Relaxed structures from a DFT study of SiH3N(C(CH3)(NCH(CH3)2))(CH(CH3)2) adsorbed on Ni/Si-terminated NiSi(010) (axes b < a < c)

They can include metastable forms and reference structures, such as a clean host or a free molecule. Learned potentials proposed many of the starting structures, and made any amorphous part.

A slab (C8H20N2Ni60Si61), relaxed in rev-vdW-DF2 with the first 48 atoms held:
151
Lattice="15.2252 0 0 -4.7476 11.3801 0 0 0 25" pbc="T T F"
Ni 6.304 1.151 6
Ni 13.917 1.151 6
Ni 0.941 2.584 6
Ni 8.554 2.584 6
Si 3.21 2.788 6
Si 10.822 2.788 6
Si -1.292 3.429 6
Si 6.32 3.429 6
Ni 2.184 4.944 6
Ni 9.797 4.944 6
Ni 4.434 6.378 6
Ni 12.046 6.378 6
Si -0.91 6.582 6
Si 6.702 6.582 6
Si 2.2 7.222 6
Si 9.813 7.222 6
Ni -1.936 8.738 6
Ni 5.677 8.738 6
Ni 0.314 10.171 6
Ni 7.926 10.171 6
Si 2.582 10.375 6
Si 10.195 10.375 6
Si -1.92 11.015 6
Si 5.693 11.015 6
Si 4.785 0.365 7.682
Si 12.397 0.365 7.682
Si 0.283 1.005 7.682
Si 7.895 1.005 7.682
Ni 2.552 1.209 7.682
Ni 10.164 1.209 7.682
Ni 4.801 2.643 7.682
Ni 12.414 2.643 7.682
Si 0.665 4.158 7.682
Si 8.277 4.158 7.682
Si 3.775 4.798 7.682
Si 11.388 4.798 7.682
Ni -1.569 5.003 7.682
Ni 6.044 5.003 7.682
Ni 0.681 6.436 7.682
Ni 8.294 6.436 7.682
Si 4.157 7.952 7.682
Si 11.77 7.952 7.682
Si -0.345 8.592 7.682
Si 7.268 8.592 7.682
Ni 1.924 8.796 7.682
Ni 9.537 8.796 7.682
Ni -3.439 10.229 7.682
Ni 4.174 10.229 7.682
Si 3.178 2.838 9.32
Si 6.349 3.411 9.34
Si 6.647 6.577 9.325
Si 9.848 7.192 9.313
Ni 7.905 10.171 9.349
Si 10.155 10.404 9.306
Si -1.893 10.976 9.307
Ni 6.323 1.126 9.397
Ni 13.896 1.163 9.353
Ni 0.919 2.609 9.376
Ni 8.566 2.562 9.353
Si 10.834 2.778 9.361
Si -1.297 3.439 9.369
Ni 9.808 4.917 9.35
Ni 2.161 4.957 9.358
Ni 4.391 6.376 9.372
Ni 12.062 6.352 9.364
Si -0.883 6.554 9.393
Si 2.169 7.223 9.374
Ni -1.936 8.704 9.354
Ni 5.647 8.719 9.38
Ni 0.322 10.15 9.353
Si 2.594 10.365 9.367
Si 5.678 11 9.356
Ni 2.542 1.211 10.91
Ni 8.293 6.427 10.902
Ni -3.472 10.249 10.921
Si 4.73 0.387 10.99
Si 0.283 1.001 11.018
Ni 10.202 1.189 11.039
Ni 4.795 2.65 10.952
Si 8.28 4.154 11.019
Ni 6.059 4.977 11.03
Si 11.726 7.965 11
Si 7.306 8.581 10.993
Ni 9.552 8.784 10.951
Si 12.434 0.374 11.062
Si 7.946 0.967 11.076
Ni 12.404 2.654 11.066
Si 0.747 4.197 11.129
Si 3.778 4.808 11.064
Si 11.393 4.8 11.072
Ni -1.549 4.973 11.091
Si 4.115 7.923 11.113
Si -0.356 8.603 11.055
Ni 1.913 8.793 11.055
Ni 4.156 10.223 11.083
Ni 0.666 6.461 11.173
Ni 6.269 1.055 12.521
Ni 5.714 8.676 12.535
Ni -2.053 8.794 12.524
Ni 0.162 10.217 12.544
Ni 13.948 1.074 12.61
Ni 0.993 2.514 12.579
Ni 8.52 2.561 12.575
Si 3.246 2.765 12.636
Si 6.379 3.329 12.627
Ni 9.727 4.958 12.579
Ni 11.913 6.41 12.587
Si -1.097 6.701 12.636
Si 6.761 6.652 12.603
Ni 7.989 10.093 12.565
Si 5.859 10.927 12.607
Si 10.752 2.882 12.684
Si -1.173 3.321 12.662
Ni 4.468 6.317 12.729
Si 2.239 7.271 12.742
Si 9.767 7.252 12.674
Si 10.253 10.403 12.671
Si -1.973 11.086 12.662
Ni 2.298 4.92 12.821
Si 2.453 10.272 12.761
H 4.995 5.975 14.187
H 1.82 4.969 14.324
H 0.264 9.127 14.33
N 2.915 9.462 14.265
C 2.211 8.159 14.556
H 3.946 11.185 14.625
Si 3.386 5.703 14.688
H 0.181 7.501 15.049
C 0.777 8.426 15.023
H 5.337 9.142 15.348
C 3.535 10.37 15.262
N 2.888 7.2 15.444
H 6.454 0.117 15.656
H 3.774 4.721 15.739
H 0.742 8.899 16.016
C 4.734 9.784 16.008
C 2.546 11.055 16.214
H 5.374 10.605 16.367
H 7.806 0.481 16.761
C 2.685 7.243 16.919
H 4.427 9.201 16.882
H 0.543 6.713 16.998
H 2.141 10.356 16.961
H 1.658 5.334 17.136
H 4.864 7.222 17.213
H 2.486 8.295 17.177
C 1.506 6.39 17.411
H 4.052 5.715 17.684
C 3.956 6.809 17.669
H 1.439 6.439 18.509
H 3.905 7.147 18.714

A slab (C8H20N2Ni60Si61), relaxed in rev-vdW-DF2 with the first 48 atoms held:
151
Lattice="15.2252 0 0 -4.7476 11.3801 0 0 0 25" pbc="T T F"
Ni 6.304 1.151 6
Ni 13.917 1.151 6
Ni 0.941 2.584 6
Ni 8.554 2.584 6
Si 3.21 2.788 6
Si 10.822 2.788 6
Si -1.292 3.429 6
Si 6.32 3.429 6
Ni 2.184 4.944 6
Ni 9.797 4.944 6
Ni 4.434 6.378 6
Ni 12.046 6.378 6
Si -0.91 6.582 6
Si 6.702 6.582 6
Si 2.2 7.222 6
Si 9.813 7.222 6
Ni -1.936 8.738 6
Ni 5.677 8.738 6
Ni 0.314 10.171 6
Ni 7.926 10.171 6
Si 2.582 10.375 6
Si 10.195 10.375 6
Si -1.92 11.015 6
Si 5.693 11.015 6
Si 4.785 0.365 7.682
Si 12.397 0.365 7.682
Si 0.283 1.005 7.682
Si 7.895 1.005 7.682
Ni 2.552 1.209 7.682
Ni 10.164 1.209 7.682
Ni 4.801 2.643 7.682
Ni 12.414 2.643 7.682
Si 0.665 4.158 7.682
Si 8.277 4.158 7.682
Si 3.775 4.798 7.682
Si 11.388 4.798 7.682
Ni -1.569 5.003 7.682
Ni 6.044 5.003 7.682
Ni 0.681 6.436 7.682
Ni 8.294 6.436 7.682
Si 4.157 7.952 7.682
Si 11.77 7.952 7.682
Si -0.345 8.592 7.682
Si 7.268 8.592 7.682
Ni 1.924 8.796 7.682
Ni 9.537 8.796 7.682
Ni -3.439 10.229 7.682
Ni 4.174 10.229 7.682
Ni 13.948 1.093 9.335
Si 10.735 2.824 9.27
Si -1.197 3.369 9.25
Si -0.989 6.648 9.266
Si 2.259 7.181 9.284
Si 2.531 10.433 9.296
Si 5.729 10.968 9.311
Ni 6.266 1.176 9.395
Ni 0.983 2.538 9.375
Ni 8.505 2.592 9.354
Si 3.262 2.751 9.424
Si 6.278 3.443 9.4
Ni 2.207 4.903 9.359
Ni 9.753 4.948 9.359
Ni 4.458 6.349 9.363
Ni 11.983 6.391 9.386
Si 6.733 6.547 9.389
Si 9.769 7.231 9.391
Ni 5.71 8.692 9.415
Ni -1.983 8.769 9.357
Ni 7.95 10.127 9.354
Ni 0.265 10.208 9.369
Si 10.221 10.322 9.396
Si -1.964 11.045 9.397
Ni 12.432 2.634 10.727
Ni -1.567 4.985 10.814
Ni 0.655 6.463 10.815
Ni 10.181 1.196 10.933
Ni 1.916 8.813 10.865
Ni 4.156 10.249 10.914
Si 12.39 0.366 10.97
Si 7.932 1.017 11.021
Si 0.599 4.194 10.956
Si 11.383 4.713 11.011
Si 4.07 7.985 10.974
Si -0.338 8.571 10.985
Si 4.814 0.392 11.139
Si 0.24 1.036 11.116
Si 8.324 4.139 11.131
Si 3.77 4.841 11.103
Ni 6.061 4.992 11.109
Ni 8.28 6.413 11.148
Si 11.851 7.964 11.114
Si 7.312 8.564 11.122
Ni 2.545 1.17 11.154
Ni 4.768 2.698 11.241
Ni 9.574 8.744 11.166
Ni -3.488 10.245 11.161
Ni 1.985 5.069 12.521
Ni 12.224 6.194 12.531
Ni 5.571 8.724 12.489
Ni 6.39 1.135 12.596
Ni 13.697 1.306 12.579
Si 11.123 2.641 12.593
Ni 0.731 2.684 12.579
Si 2.943 2.961 12.626
Ni 4.17 6.49 12.582
Si 10.076 6.966 12.562
Ni -1.83 8.588 12.634
Ni 0.404 10.039 12.576
Ni 7.819 10.213 12.586
Si 2.639 10.421 12.639
Si 5.69 11.003 12.605
Ni 8.701 2.506 12.705
Si -1.391 3.621 12.663
Si -0.717 6.55 12.668
Si 6.445 6.571 12.747
Si 2.035 7.381 12.683
Si 10.016 10.577 12.702
Si -1.759 10.844 12.695
Si 6.499 3.444 12.799
Ni 9.961 4.716 12.81
H 8.799 1.889 14.146
H 9.579 5.083 14.326
H 4.324 4.582 14.38
N 6.65 5.911 14.354
C 6.462 4.459 14.611
Si 9.035 3.556 14.683
H 6.575 7.873 14.94
H 8.959 7.291 15.006
C 5.039 4.162 15.107
H 4.853 3.079 15.18
C 6.852 6.919 15.437
N 7.517 3.927 15.479
H 6.446 1.41 15.736
H 10.025 3.182 15.729
C 8.311 7.083 15.873
H 4.803 4.623 16.074
H 4.866 6.782 16.337
H 8.097 1.271 16.379
H 8.694 6.191 16.385
C 7.1 1.697 16.575
C 5.922 6.792 16.643
H 8.394 7.944 16.556
C 7.169 3.22 16.743
H 6.169 3.569 17.032
H 6.135 5.895 17.241
H 6.075 7.665 17.295
H 6.71 1.227 17.491
H 9.134 3.256 17.719
C 8.108 3.608 17.89
H 8.136 4.698 18.029
H 7.75 3.152 18.825

A slab (C8H20N2Ni60Si61), relaxed in rev-vdW-DF2 with the first 48 atoms held:
151
Lattice="15.2252 0 0 -4.7476 11.3801 0 0 0 25" pbc="T T F"
Ni 6.304 1.151 6
Ni 13.917 1.151 6
Ni 0.941 2.584 6
Ni 8.554 2.584 6
Si 3.21 2.788 6
Si 10.822 2.788 6
Si -1.292 3.429 6
Si 6.32 3.429 6
Ni 2.184 4.944 6
Ni 9.797 4.944 6
Ni 4.434 6.378 6
Ni 12.046 6.378 6
Si -0.91 6.582 6
Si 6.702 6.582 6
Si 2.2 7.222 6
Si 9.813 7.222 6
Ni -1.936 8.738 6
Ni 5.677 8.738 6
Ni 0.314 10.171 6
Ni 7.926 10.171 6
Si 2.582 10.375 6
Si 10.195 10.375 6
Si -1.92 11.015 6
Si 5.693 11.015 6
Si 4.785 0.365 7.682
Si 12.397 0.365 7.682
Si 0.283 1.005 7.682
Si 7.895 1.005 7.682
Ni 2.552 1.209 7.682
Ni 10.164 1.209 7.682
Ni 4.801 2.643 7.682
Ni 12.414 2.643 7.682
Si 0.665 4.158 7.682
Si 8.277 4.158 7.682
Si 3.775 4.798 7.682
Si 11.388 4.798 7.682
Ni -1.569 5.003 7.682
Ni 6.044 5.003 7.682
Ni 0.681 6.436 7.682
Ni 8.294 6.436 7.682
Si 4.157 7.952 7.682
Si 11.77 7.952 7.682
Si -0.345 8.592 7.682
Si 7.268 8.592 7.682
Ni 1.924 8.796 7.682
Ni 9.537 8.796 7.682
Ni -3.439 10.229 7.682
Ni 4.174 10.229 7.682
Si -1.197 3.369 9.25
Ni 13.948 1.093 9.335
Si 10.735 2.824 9.27
Si -0.989 6.648 9.266
Si 2.259 7.18 9.284
Si 2.531 10.432 9.296
Si 5.729 10.968 9.31
Ni 6.266 1.175 9.395
Ni 0.983 2.538 9.375
Ni 8.505 2.592 9.354
Si 3.262 2.751 9.424
Si 6.278 3.444 9.4
Ni 2.207 4.903 9.359
Ni 9.753 4.948 9.359
Ni 4.458 6.349 9.363
Ni 11.983 6.39 9.386
Si 6.734 6.547 9.389
Si 9.769 7.231 9.391
Ni 5.71 8.691 9.414
Ni -1.984 8.768 9.357
Ni 7.95 10.126 9.354
Ni 0.265 10.208 9.369
Si 10.221 10.321 9.396
Si -1.965 11.045 9.397
Ni 12.432 2.633 10.726
Ni -1.567 4.984 10.813
Ni 0.655 6.463 10.814
Ni 10.182 1.194 10.932
Ni 1.917 8.812 10.865
Ni 4.157 10.248 10.913
Si 12.391 0.365 10.97
Si 7.932 1.016 11.019
Si 0.599 4.193 10.955
Si 11.383 4.712 11.011
Si 4.071 7.985 10.974
Si -0.337 8.571 10.985
Si 4.813 0.392 11.138
Si 0.239 1.036 11.117
Si 8.325 4.14 11.131
Si 3.77 4.84 11.103
Ni 6.061 4.993 11.11
Ni 8.28 6.413 11.148
Si 11.851 7.963 11.115
Si 7.312 8.564 11.123
Ni 2.544 1.17 11.154
Ni 4.768 2.697 11.24
Ni 9.574 8.743 11.166
Ni -3.489 10.245 11.162
Ni 1.985 5.068 12.52
Ni 12.225 6.191 12.532
Ni 5.572 8.723 12.49
Ni 6.389 1.133 12.594
Ni 13.695 1.307 12.58
Si 11.125 2.638 12.593
Ni 0.73 2.685 12.58
Si 2.943 2.961 12.626
Ni 4.172 6.489 12.582
Si 10.077 6.963 12.562
Ni -1.829 8.588 12.634
Ni 0.404 10.039 12.575
Ni 7.818 10.212 12.587
Si 2.64 10.419 12.639
Si 5.689 11.002 12.606
Ni 8.702 2.503 12.702
Si -1.391 3.622 12.663
Si -0.716 6.549 12.668
Si 2.037 7.38 12.682
Si 10.015 10.577 12.702
Si -1.759 10.843 12.695
Si 6.5 3.442 12.796
Ni 9.962 4.712 12.811
Si 6.448 6.57 12.751
H 8.803 1.882 14.141
H 9.576 5.071 14.33
H 4.332 4.613 14.37
N 6.672 5.907 14.354
C 6.465 4.456 14.607
Si 9.033 3.546 14.685
H 6.628 7.868 14.945
H 9.005 7.241 15.031
C 5.036 4.179 15.099
H 4.831 3.099 15.167
C 6.886 6.909 15.441
N 7.511 3.911 15.479
H 6.385 1.412 15.652
H 10.023 3.171 15.731
C 8.344 7.048 15.89
H 4.805 4.64 16.067
H 8.023 1.214 16.309
H 4.894 6.795 16.331
H 8.704 6.151 16.41
C 7.035 1.659 16.507
C 5.948 6.792 16.642
H 8.434 7.909 16.572
C 7.142 3.175 16.719
H 6.151 3.541 17.017
H 6.148 5.89 17.239
H 6.109 7.661 17.297
H 6.622 1.174 17.405
H 9.102 3.122 17.707
C 8.087 3.504 17.88
H 8.15 4.588 18.045
H 7.708 3.038 18.801

A slab (C8H20N2Ni60Si61), relaxed in rev-vdW-DF2 with the first 48 atoms held:
151
Lattice="15.2252 0 0 -4.7476 11.3801 0 0 0 25" pbc="T T F"
Ni 6.304 1.151 6
Ni 13.917 1.151 6
Ni 0.941 2.584 6
Ni 8.554 2.584 6
Si 3.21 2.788 6
Si 10.822 2.788 6
Si -1.292 3.429 6
Si 6.32 3.429 6
Ni 2.184 4.944 6
Ni 9.797 4.944 6
Ni 4.434 6.378 6
Ni 12.046 6.378 6
Si -0.91 6.582 6
Si 6.702 6.582 6
Si 2.2 7.222 6
Si 9.813 7.222 6
Ni -1.936 8.738 6
Ni 5.677 8.738 6
Ni 0.314 10.171 6
Ni 7.926 10.171 6
Si 2.582 10.375 6
Si 10.195 10.375 6
Si -1.92 11.015 6
Si 5.693 11.015 6
Si 4.785 0.365 7.682
Si 12.397 0.365 7.682
Si 0.283 1.005 7.682
Si 7.895 1.005 7.682
Ni 2.552 1.209 7.682
Ni 10.164 1.209 7.682
Ni 4.801 2.643 7.682
Ni 12.414 2.643 7.682
Si 0.665 4.158 7.682
Si 8.277 4.158 7.682
Si 3.775 4.798 7.682
Si 11.388 4.798 7.682
Ni -1.569 5.003 7.682
Ni 6.044 5.003 7.682
Ni 0.681 6.436 7.682
Ni 8.294 6.436 7.682
Si 4.157 7.952 7.682
Si 11.77 7.952 7.682
Si -0.345 8.592 7.682
Si 7.268 8.592 7.682
Ni 1.924 8.796 7.682
Ni 9.537 8.796 7.682
Ni -3.439 10.229 7.682
Ni 4.174 10.229 7.682
Si 3.178 2.837 9.32
Si 6.349 3.411 9.339
Si 6.648 6.577 9.325
Si 9.849 7.192 9.313
Ni 7.906 10.171 9.349
Si 10.155 10.404 9.306
Si -1.894 10.976 9.307
Ni 6.323 1.126 9.397
Ni 13.896 1.163 9.353
Ni 0.919 2.609 9.377
Ni 8.567 2.562 9.353
Si 10.834 2.778 9.361
Si -1.297 3.44 9.369
Ni 9.809 4.918 9.35
Ni 2.161 4.957 9.358
Ni 4.391 6.376 9.372
Ni 12.062 6.352 9.364
Si -0.882 6.554 9.394
Si 2.169 7.223 9.374
Ni -1.936 8.704 9.354
Ni 5.647 8.719 9.38
Ni 0.322 10.15 9.354
Si 2.594 10.364 9.367
Si 5.679 11 9.356
Ni 2.542 1.211 10.912
Ni 8.293 6.427 10.902
Ni -3.471 10.249 10.922
Si 4.729 0.386 10.989
Si 0.283 1.002 11.019
Ni 10.203 1.189 11.038
Ni 4.795 2.65 10.951
Si 8.281 4.154 11.019
Ni 6.061 4.977 11.027
Si 11.728 7.965 11.001
Si 7.307 8.582 10.992
Ni 9.552 8.784 10.952
Si 12.435 0.375 11.062
Si 7.946 0.966 11.075
Ni 12.404 2.655 11.066
Si 0.748 4.198 11.13
Si 3.778 4.807 11.063
Si 11.394 4.8 11.072
Ni -1.548 4.974 11.091
Si 4.115 7.923 11.112
Si -0.356 8.603 11.056
Ni 1.913 8.792 11.056
Ni 4.155 10.222 11.083
Ni 0.668 6.462 11.176
Ni 6.268 1.056 12.518
Ni 5.714 8.677 12.534
Ni -2.052 8.793 12.527
Ni 0.161 10.216 12.544
Ni 13.948 1.074 12.611
Ni 0.994 2.515 12.579
Ni 8.52 2.561 12.574
Si 3.247 2.766 12.637
Si 6.379 3.328 12.625
Ni 9.728 4.957 12.579
Ni 11.915 6.41 12.587
Si -1.096 6.701 12.64
Si 6.763 6.654 12.603
Ni 7.989 10.094 12.564
Si 5.859 10.928 12.605
Si 10.752 2.881 12.684
Si -1.172 3.322 12.662
Ni 4.472 6.316 12.724
Si 2.244 7.272 12.745
Si 9.769 7.251 12.674
Si 10.253 10.403 12.671
Si -1.972 11.085 12.663
Ni 2.3 4.922 12.823
Si 2.45 10.272 12.759
H 5.008 5.949 14.173
H 1.832 4.974 14.331
N 2.914 9.47 14.266
H 0.266 9.108 14.353
C 2.225 8.16 14.559
H 3.904 11.218 14.613
Si 3.399 5.702 14.687
C 0.791 8.41 15.04
H 0.207 7.477 15.067
H 5.347 9.206 15.336
C 3.518 10.397 15.256
N 2.92 7.207 15.439
H 6.416 0.104 15.66
H 3.786 4.724 15.741
H 0.759 8.877 16.035
C 4.739 9.846 15.995
C 2.521 11.062 16.213
H 5.367 10.686 16.331
H 7.768 0.502 16.753
C 2.756 7.267 16.918
H 4.458 9.271 16.883
H 2.138 10.358 16.967
H 0.624 6.714 17.051
H 1.757 5.351 17.197
H 4.941 7.281 17.155
H 2.553 8.32 17.168
C 1.598 6.41 17.452
C 4.052 6.856 17.637
H 4.166 5.763 17.654
H 1.552 6.484 18.55
H 4.023 7.198 18.682
